At the r2SCAN with spin-orbit coupling level, orthorhombic Cs2SrMgBi2 (space group No. 26) shows a r2SCAN Rashba coefficient α_R at the CBM of 0.83 eV Å, a single-axis share of the spin texture at the conduction band minimum in r²SCAN of 97 %, an overall single-axis fraction of the CBM spin texture (r2SCAN) of 97 % and a valence-band-edge valley splitting calculated with r²SCAN of 0.000 meV. At the r2SCAN with spin-orbit coupling level, tetragonal Ta4Rh5Sb5 (space group No. 82) shows a r2SCAN Rashba coefficient α_R at the CBM of 0.25 eV Å, a single-axis share of the spin texture at the conduction band minimum in r²SCAN of 99 %, an overall single-axis fraction of the CBM spin texture (r2SCAN) of 50 % and a valence-band-edge valley splitting calculated with r²SCAN of 0.000 meV.